Simulation summary

- Ta5Ru6Cu (Immm): r2SCAN resistivity–mean free path product along the worst axis 26.7 ×10⁻¹⁶ Ω m²
- intermetallic Zr2Pd2Zn (P4/mbm): r2SCAN resistivity–mean free path product along the worst axis 17.3 ×10⁻¹⁶ Ω m²
- CTe2Ti2 (P-3m1): r2SCAN+rVV10 resistivity–mean free path product along the worst axis 44.9 ×10⁻¹⁶ Ω m²
- Fe4CoIr5 (Pmmm): r2SCAN resistivity–mean free path product along the worst axis 18.8 ×10⁻¹⁶ Ω m²